Computed values

Formula  Case  Theory  Remark  Shortest bond length Si-O [Å]  Longest bond length Si-O [Å]  Height above the adsorbate-free surface's top heavy atom [Å]
monoclinic HfO2 (-111) surface after fluorination (18.3 × 10¹⁴ F atoms/cm²)  Si atom (bonded to 4 O) of intact adsorbed Si(OEt)4, coverage 0.76 × 10¹⁴ cm⁻²  r2SCAN+rVV10  the surface is metastable, as it has a lower form; a bond of the surface opens  1.59  1.67  2.9